DFT results

Crystal  Symmetry  Functional  Volume [Å³/atom]
Ba3Fe2O6  Imm2  r2SCAN+U  15.7
Li3AgGe  R-3m  r2SCAN+rVV10  15.2